First-principles data

low quartz (SiO2), H_{i}, in the lowest-energy configuration along its migration path; GGA-PBEsol (remark: not checked against measurements); lowest principal value of the force dipole tensor at defect charge q = +1, Fermi level at the top of the valence band (positive when it dilates the crystal) -2.1 eV; intermediate principal double-force moment of the defect (elastic dipole, positive = expansive), charge +1, Fermi level at the top of the valence band 0.1 eV; highest principal component of the elastic dipole tensor, P_max (charge state +1, Fermi level at the valence band maximum, positive for expansion of the host) 0.6 eV
rock-salt TiN [Fm-3m, no. 225], Ni_{Ti}; GGA-PBEsol (remark: not checked against measurements); lowest principal elastic dipole moment (positive sign: defect expands the lattice) 0.4 eV; intermediate principal elastic dipole component (sign convention: positive = expansive) 0.4 eV; largest principal value of the elastic dipole tensor (positive for lattice expansion) 3.4 eV
ZB GaAs, O_{i}, most stable configuration of each charge state; HSE06 hybrid DFT; minimum principal component of the elastic dipole tensor for q = 0 (positive = expansive) 2.6 eV; P2 (q = 0), elastic dipole tensor eigenvalue with P1 ≤ P2 ≤ P3 (positive for expansion) 2.7 eV; P1 in the 0 charge state (elastic dipole principal values ordered P1 ≥ P2 ≥ P3, positive for dilatation of the crystal) 12.9 eV
wurtzite ZnO [P63mc], Bi on Zn's site, in its lowest form at each charge; DD-r²SCAN (remark: not checked against measurements); lowest principal value of the force dipole tensor at defect charge q = +3, Fermi level at the top of the valence band (positive when it dilates the crystal) 16.8 eV; intermediate principal double-force moment of the defect (elastic dipole, positive = expansive), charge +3, Fermi level at the top of the valence band 24.5 eV; highest principal component of the elastic dipole tensor, P_max (charge state +3, Fermi level at the valence band maximum, positive for expansion of the host) 24.5 eV
4H-SiC [P63mc, no. 186], B_{i}, most stable configuration of each charge state; HSE06 hybrid DFT (remark: not checked against measurements); lowest principal value of the force dipole tensor at defect charge q = +2, Fermi level at the top of the valence band (positive when it dilates the crystal) 3.1 eV; intermediate principal double-force moment of the defect (elastic dipole, positive = expansive), charge +2, Fermi level at the top of the valence band 3.1 eV; highest principal component of the elastic dipole tensor, P_max (charge state +2, Fermi level at the valence band maximum, positive for expansion of the host) 5.2 eV
hexagonal GaN, Re_{Ga}, most stable configuration of each charge state; HSE06 hybrid DFT (remark: not checked against measurements); minimum principal component of the elastic dipole tensor for q = 0 (positive = expansive) 2.4 eV; P2 (q = 0), elastic dipole tensor eigenvalue with P1 ≤ P2 ≤ P3 (positive for expansion) 6.6 eV; P1 in the 0 charge state (elastic dipole principal values ordered P1 ≥ P2 ≥ P3, positive for dilatation of the crystal) 6.6 eV
InGaZnO4 [P2/m, no. 10], (V_{In}–Hf_{In}) defect complex, cation-ordered structure, lowest-energy configuration for each charge state; HSE06 hybrid DFT (remark: not checked against measurements); lowest principal value of the force dipole tensor at defect charge q = -2, Fermi level at the top of the valence band (positive when it dilates the crystal) -1.8 eV; intermediate principal double-force moment of the defect (elastic dipole, positive = expansive), charge -2, Fermi level at the top of the valence band 0.6 eV; highest principal component of the elastic dipole tensor, P_max (charge state -2, Fermi level at the valence band maximum, positive for expansion of the host) 0.9 eV
rhombohedral LaAlO3 [R-3c, no. 167], Cu_{i}, in the lowest-energy configuration along its migration path; GGA-PBEsol (remark: rough, as the host's stress is far from linear; the supercell may bias an open shell's anisotropy; depends on the cell's size; not checked against measurements); lowest principal value of the force dipole tensor at defect charge q = +2, Fermi level at the top of the valence band (positive when it dilates the crystal) 11.2 eV; intermediate principal double-force moment of the defect (elastic dipole, positive = expansive), charge +2, Fermi level at the top of the valence band 15.8 eV; highest principal component of the elastic dipole tensor, P_max (charge state +2, Fermi level at the valence band maximum, positive for expansion of the host) 30.8 eV
diamond cubic Si [Fd-3m, no. 227], (In_{Si}–B_{Si}) defect complex, most stable configuration of each charge state; HSE06 hybrid DFT; lowest principal value of the force dipole tensor at defect charge q = -1, Fermi level at the top of the valence band (positive when it dilates the crystal) -5.9 eV; intermediate principal double-force moment of the defect (elastic dipole, positive = expansive), charge -1, Fermi level at the top of the valence band -1.4 eV; highest principal component of the elastic dipole tensor, P_max (charge state -1, Fermi level at the valence band maximum, positive for expansion of the host) -1.4 eV
beta-Ga2O3 [C2/m], Re on Ga's site, in its lowest form at each charge; r2SCAN meta-GGA (remark: the supercell may bias an open shell's anisotropy; not checked against measurements); lowest principal value of the force dipole tensor at defect charge q = +2, Fermi level at the top of the valence band (positive when it dilates the crystal) 2.5 eV; intermediate principal double-force moment of the defect (elastic dipole, positive = expansive), charge +2, Fermi level at the top of the valence band 5.4 eV; highest principal component of the elastic dipole tensor, P_max (charge state +2, Fermi level at the valence band maximum, positive for expansion of the host) 7.9 eV
α-MoSi2 [I4/mmm], Al on Si's site; RPBE (remark: not checked against measurements); lowest principal elastic dipole moment (positive sign: defect expands the lattice) 0.7 eV; intermediate principal elastic dipole component (sign convention: positive = expansive) 0.7 eV; largest principal value of the elastic dipole tensor (positive for lattice expansion) 7.2 eV
2H-AlN, (V_{Al}–Si_{Al}) defect complex, most stable configuration of each charge state; HSE06 hybrid DFT (remark: not checked against measurements); lowest principal value of the force dipole tensor at defect charge q = -2, Fermi level at the top of the valence band (positive when it dilates the crystal) -13.0 eV; intermediate principal double-force moment of the defect (elastic dipole, positive = expansive), charge -2, Fermi level at the top of the valence band 10.3 eV; highest principal component of the elastic dipole tensor, P_max (charge state -2, Fermi level at the valence band maximum, positive for expansion of the host) 13.4 eV